According to r²SCAN with spin–orbit coupling, CsBiSeS (R3m) has a valence spin splitting of 73 meV, a conduction spin splitting of 0.00 meV and a conduction spin splitting coefficient α of 0.12 eV Å.

At the DFT-r2SCAN level, ScSeS (P21, #4) shows a colour CIELAB (L*) of 60, a colour CIELAB (a*) of -2, a colour CIELAB (b*) of -10 and a colour CIELAB (C*) of 10.

According to DFT-r2SCAN, BaMgAu2Al2 (P-3m1, #164) has a plasma frequency of 5.04 eV, a rms Fermi velocity of 8.05 ×10⁵ m/s, a resistivity times mean free path of 16.8 ×10⁻¹⁶ Ω m², a lowest plasma frequency of 1.12 eV, a highest plasma frequency of 6.13 eV and a resistivity times mean free path along best axis of 11.5 ×10⁻¹⁶ Ω m².

According to DFT-r2SCAN, UCoAs2 (P4/nmm, #129) has a shear modulus of 65.4 GPa, a Young's modulus of 162 GPa, a Poisson ratio of 0.24, a density of 10.2 g/cm³, a hydrostatic bulk modulus of 104 GPa and a universal anisotropy index of 0.19.